DFT results

| Compound | Symmetry | Case | Theory | Remark | Result |
|---|---|---|---|---|---|
| amorphous GaZnO_x (Ga/Zn = 5/1) | - | O atom (of a hydroxyl; neighbours Ga at 1.96 Å (which has 5 O), Ga at 2.02 Å (5 O), Ga at 2.30 Å (5 O); H at 0.974 Å; 0.97 Å from the defect) at interstitial H (charge -1; as a hydroxyl; nearest metals Ga at 2.5 Å, Ga at 2.6 Å, Ga at 2.6 Å, Ga at 2.7 Å and Ga at 2.8 Å) | HSE06 on r²SCAN geometries | such values missed their lab check; a learned potential made the glass; metals trap two of the electrons, and in HSE06 such forms are almost never as stable as charge +1 | NQCC C_Q for ¹⁷O -6.85 MHz; quadrupolar asymmetry parameter η$_Q$ 0.36 |
| self-trapped holes (a peroxide at charge +2) in amorphous In-Ga-Zn oxide (In:Ga:Zn = 2:3:1) | - | on atoms within a few Å of an O site at the top of the valence band, originally bonded to Ga at 1.79 Å, In at 2.06 Å | HSE06 (relaxed in HSE06) | a learned potential made the glass; not checked against measurements, and a related check on crystals missed; one site in one model; includes a lasting rearrangement of the glass | effective electron–electron correlation energy U -0.87 eV |
| hydroxylated bixbyite In2O3(111), with 3.4 bridging OH per nm², after replacing 1.1 OH per nm² by Br | - | reaction OH(surface) + HBr(g) → Br(surface) + H2O(g), 1.78 nm² cell | rev-vdW-DF2//r²SCAN+rVV10 | not checked against measurements | mean energy of reaction for building up this coverage from zero -1.15 eV; average reaction energy from 0.6 per nm² to this coverage -1.14 eV |
| Ga$_2$O$_3$ (amorphous) | - | O atom (bonded to 3 Ga; 3.57 Å from the defect) at an O vacancy holding one H (charge -1; as H on metal; the missing O was bonded to 3 Ga; nearest metals Ga at 1.1 Å, Ga at 1.6 Å, Ga at 2.5 Å, Ga at 3.1 Å and Ga at 3.4 Å) | r²SCAN | such values missed their lab check; a learned potential made the glass; metals trap two of the electrons, and in HSE06 such forms are almost never as stable as charge +1 | NQCC C_Q for ¹⁷O 6.10 MHz; quadrupolar asymmetry parameter η$_Q$ 0.19 |
| α-Al$_2$O$_3$ | - | interstitial Ta atom | r²SCAN with HSE06 band edges | a lower state may be missing; spin-orbit coupling matters here, and is left out; less sure for a partly filled d or f shell; an unsure finite-size correction; the host's gap may be too narrow | ε(1+/3+) − E$_v$ 5.36 eV; E$_c$ − ε(1+/3+) 2.75 eV |
| 4H-SiC | - | substitutional Cr on the Si site, 4H polytype, charge 0, spin 1, on the quasi-cubic site of Si, about C3v symmetry, nucleus: Si with 4 C at 1.88 to 1.90 Å, 3.12 Å from the atom with the most spin, mean of 3 alike | DD-PBE0 on HSE06 geometries | the isotropic part lacks core polarization | Fermi-contact hyperfine coupling a for silicon-29 -13.8 MHz; axial spin-dipolar term b of the ²⁹Si A-tensor (A∥ = a$_{iso}$ + 2b) -1.14 MHz |
| GaN with dual cation substitution by Mg (16.7%) and Nb (8.33%) in the layered-hexagonal (h-BN-type) phase, layers held planar | - | unstressed, disorder represented by a single Ga$_{36}$Mg$_8$Nb$_4$N$_{48}$ quasirandom cell | r²SCAN+rVV10 | - | mean net Bader charge of Ga 1.70 e; mean net Bader charge of Mg 1.71 e; mean net Bader charge of Nb 2.39 e; mean net Bader charge of N -1.76 e |
| adsorbed layer of hydrogen atoms on the N termination of epsilon-TaN(10-11) | - | in-plane cell area 1.12 nm² | r²SCAN+rVV10//rev-vdW-DF2 | not checked against measurements | E$_{form}$ per adsorbate (mean, 23.2 nm⁻², H$_2$(g) reference) -0.42 eV |
| hydrogen-passivated Ge(100)-2×1 surface with one hydrogen atom on each dimer atom | - | etch step (*Ge)2(*GeH)GeH + HCl(g) → (*Ge)(*GeH)GeHCl + *GeH (HCl breaking the Ge-Ge back bond), simulation cell of 1.28 nm² | r²SCAN+rVV10 | - | zero-point energy term ΔZPE in the reaction barrier from the adsorbed state -0.06 eV; ZPE correction to the transition-state energy relative to the separated reactants -0.04 eV; ΔZPE_ads (before reaction) 0.03 eV; vibrational zero-point correction to the product energy with respect to the infinitely separated reactants 0.05 eV |
| amorphous InZnO_x (In/Zn = 1/3) | - | In atom (bonded to 5 O; to 6 O without the defect; 2.67 Å from the defect) at interstitial H (charge -1; as H on metal; nearest metals Zn at 1.7 Å, Zn at 1.8 Å, In at 2.7 Å, Zn at 2.7 Å and Zn at 2.9 Å) | HSE06 on r²SCAN geometries | such values missed their lab check, which had only other elements; a learned potential made the glass; usually not the lowest form at this charge | ¹¹⁵In nuclear quadrupole coupling constant (C_Q) -285 MHz |
| the third transition state in the aqueous cleavage of the Si-N bond of Si(CH3)2(NH2)-NHSiH3 (a cluster model of SiCN) by H3PO4 | - | 3 further explicit waters, etchant at 1 mol/L, associative path; at this point: Si-N breaks | ωB97M-V/SMD//B3LYP-D4 | - | Si–N(leaving group) Wiberg bond index 0.08; intrinsic atomic orbital partial charge on the central silicon atom 1.66 e; q$_{IAO}$(leaving N) -1.01 e |
| thermal ALD of CuAl2 on Al-terminated θ-CuAl2(001) from Cu(P(CH3)3)Cp, then AlH3(N(CH3)3) | - | doses: 10 Pa for 2 s then 100 Pa for 10 s, with 5 s purges | a mean-field microkinetic model on optB88-vdW//rev-vdW-DF2 (worse than guessing on published processes) | this model missed its lab check; the precursor already loosens a ligand as it lands; the model has no sink for the precursor's carbon, so any that stays limits growth; saturation is unsure, as dense layers rebuild the surface; unlimited, CVD-like growth from an endless supply of gas, off the film's composition, with solid C favoured; the amount may depend on the film's assumed reach; the co-reactant alone keeps depositing its own metal | net Al growth per cycle at 300 °C 9.8e+06 atoms/nm²; net Cu growth per cycle at 300 °C 35 atoms/nm²; net Al growth per cycle at 400 °C 230000 atoms/nm²; net Cu growth per cycle at 400 °C 32 atoms/nm² |
| amorphous phase of In-Ga-Zn-O with 2:1:1 cation stoichiometry | - | O atom (neighbours In at 2.08 Å (which has 5 O), In at 2.16 Å (6 O), In at 2.19 Å (6 O); 2.93 Å from the defect) at an O vacancy holding one H (charge -1; as H on metal; the missing O was bonded to 1 In and 2 Ga; nearest metals Ga at 1.8 Å, In at 2.1 Å, Ga at 2.7 Å, In at 3.2 Å and Zn at 3.3 Å) | r²SCAN | such values missed their lab check; a learned potential made the glass; it may ionize in a larger cell; metals trap two of the electrons, and in HSE06 such forms are almost never as stable as charge +1; includes a lasting rearrangement of the glass; the sign means little, as η is near 1 | NQCC C_Q for ¹⁷O 5.44 MHz; quadrupolar asymmetry parameter η$_Q$ 0.99 |
| diamond cubic Si | Fd-3m | interstitial As, charge 0, spin 1/2, about Cs symmetry, nucleus: Si with 1 As at 2.27 Å and 3 Si at 2.28 to 2.37 Å, 2.27 Å from the atom with the most spin | HSE | the isotropic part lacks core polarization | smallest-magnitude principal value of the ²⁹Si hyperfine tensor 12.6 MHz; intermediate-magnitude principal value of the ²⁹Si hyperfine tensor 16.1 MHz; ²⁹Si HF tensor principal value A$_{ii}$ (largest in magnitude) -17.1 MHz |
| clean W(110) | - | reaction [CH2O]* + Hf(MeCp)2Me(OMe) → Me* + [CH2O]Hf(MeCp)2(OMe)* (Hf(MeCp)2Me(OMe) = methoxo(methyl)bis(methylcyclopentadienyl)hafnium) at a full inhibitor layer of trimethoxy(propyl)silane (bound by Si(nPr)(OMe)3 → SiC5H13O2* + CH2O* + ½ H2; 2.0 per nm²), 10 Pa gas pressure, 1.48 nm² cell | transition-state theory on optB88-vdW//r²SCAN+rVV10 | not checked against measurements; from a constrained structure, not a true saddle; with estimated vibrations | log10(k/s⁻¹) from the adsorbed state at 250 °C -8.7 |
| wurtzite GaN | P6$_3$mc, no. 186 | complex formed by substitutional F on the N site and an interstitial H atom, ground-state configuration in each charge state | DD-r²SCAN | the pair may not be bound; not checked against measurements | ε(1+/3+) − E$_v$ 1.33 eV; linear pressure coefficient of ε(+3/+1) − E$_{VBM}$ -11 meV/GPa; pressure coefficient of E$_C$ − ε(+3/+1) 49 meV/GPa |